Computed values

Task: estimate the r²SCAN+rVV10 result for tetragonal Ba₅SrTe₂O₁₂ (I4₁/a) (temperature: 400).
Answer: largest principal value of the r2SCAN BTE lattice thermal conductivity tensor at 400 K 0.70 W/m-K, Tr(κ_L)/3 of the isotopically pure material at 400 K (BTE, r2SCAN functional) 0.66 W/m-K, four-phonon contribution to the total scattering rate of heat-carrying phonons at 400 K (BTE, r2SCAN) 21.4 %, phonon mean free path at 50% cumulative lattice thermal conductivity at 400 K (BTE, r2SCAN) 2.4 nm, κ_L along a at 400 K (BTE, r2SCAN) 0.70 W/m-K and r2SCAN lattice thermal conductivity κ_L in the b direction at 400 K from the phonon Boltzmann equation 0.70 W/m-K